First-principles data

Within r2SCAN+rVV10 with HSE06 band edges, cubic GaAs(111)A covered by hexagonal CaIn2P2(0001), lattice match 3 is found to have a valence band offset ΔEv (positive if lower in GaAs) of 0.399 eV and a conduction band offset ΔEc (positive if lower in GaAs) of 0.235 eV. Within r2SCAN+rVV10 with HSE06 band edges, Fm-3m CaSe(100) on R-3m CdCN2(11-20) is found to have a valence band offset ΔEv (positive if lower in CdCN2) of 0.630 eV and a conduction band offset ΔEc (positive if lower in CdCN2) of -0.121 eV. Within r2SCAN+rVV10 with HSE06 band edges, HfO2(010) [Pbca] covered by orthorhombic BiVO4(010) is found to have a valence band offset ΔEv (positive if lower in HfO2) of 0.393 eV and a conduction band offset ΔEc (positive if lower in HfO2) of -2.07 eV. Within r2SCAN+rVV10 with HSE06 band edges, tetragonal CuGaSe2(110) covered by cubic LuNiSb(110) is found to have a valence band offset ΔEv (positive if lower in CuGaSe2) of 0.610 eV and a conduction band offset ΔEc (positive if lower in CuGaSe2) of -0.410 eV.